DFT results

r2SCAN+rVV10 predicts that the (001) face of As3SbTe6 (No. 11) (Te-terminated, with Te and As beneath, from the bulk band edges) has an electron affinity (EA) of 4.23 eV.
r2SCAN+rVV10 predicts that the (130) face of indium sesquitelluride (No. 44) (In-terminated, with Te beneath, from the bulk band edges) has an electron affinity (EA) of 4.86 eV.
r2SCAN predicts that the (11-20) surface of Sc3AgAl3Si2 (P-62m) (ending in Al over 2 Sc and, on the other side, ending in 2 Al over AgSi2) has an average surface energy of 1.39 J/m² and a mean tensile surface stress τ (in-plane average) of 1.0 N/m.
r2SCAN predicts that the (010) surface of orthorhombic MgSiN2 (Pna21) (ending in N over MgSi, from the bulk band edges) has an IP of 5.84 eV.
r2SCAN with HSE06 band edges predicts that a silicon-on-aluminum substitution in β-strontium monoaluminate (No. 173) (site 6c at 0.02 0.34 0.7, in the growth that favours it most) has a formation energy in the +1 charge state with the Fermi level at the valence band maximum of -3.73 eV and a formation energy in the -1 charge state with the Fermi level at the valence band maximum of 7.48 eV.
r2SCAN+rVV10 gives P2Se6Te (No. 146) a single-layer electron affinity of 4.27 eV, a layer thickness between outermost atomic planes of 3.50 Å, a strain ε of the layer when freed from the bulk of 0.0 %, a layer-to-layer distance in the crystal of 6.67 Å and a distance of closest approach between atoms of different layers of 3.81 Å.
HSE06 gives a defect pair of a carbon-on-silicon substitution and a vacant silicon site in beta-trisilicon tetranitride (remark: the host may rearrange around C_Si–v_Si(-1); C_Si–v_Si can rearrange into a lower defect; v_Si can rearrange into a lower defect) a pair binding energy for C_Si[0] + Vac_Si[-] -> (C_Si–Vac_Si)[-] (positive = bound) of 2.00 eV.
r2SCAN gives the (100) face of CaLi2 (No. 227) (Ca-terminated, with 2 Li beneath) a vacuum work function of 2.80 eV.
r2SCAN+rVV10 predicts that C12H18Cu4I4N4 (P-1) has a layer thickness between outermost atomic planes of 5.87 Å, a layer-to-layer distance in the crystal of 6.41 Å and a distance of closest approach between atoms of different layers of 2.39 Å.
r2SCAN+rVV10 gives Au/Sb site exchange in AuLaSb (No. 194) (charge: 0) a swap energy ΔE_swap for two nearby atoms of 2.06 eV.
r2SCAN+rVV10 with HSE06 band edges gives a nitrogen-on-sulfur substitution in S2Sr3Te (No. 71) a luminescence band width at 300 K for capture of an electron by the defect with charge 0 of 0.48 eV.
HSE06 gives a defect pair of a beryllium-on-gallium substitution and a vacant gallium site in β-gallium sesquioxide (No. 12) (remark: Be_Ga–v_Ga(+1) can rearrange into a lower defect; a lower state of Be_Ga–v_Ga(+1) may be missing; Be_Ga–v_Ga can rearrange into a lower defect; v_Ga(+1) can rearrange into a lower defect; the host may rearrange around v_Ga(+1); v_Ga can rearrange into a lower defect) a pair binding energy for Be_Ga[0] + Vac_Ga[+] -> (Be_Ga–Vac_Ga)[+] (positive = bound) of 0.65 eV.